Ba₂MnS₃F₂ (#62) by HSE06 hybrid DFT => calculated electronic band gap 0.76 eV
cubic dipotassium hexabromoplatinate by r2SCAN+rVV10 => calculated electronic band gap 1.22 eV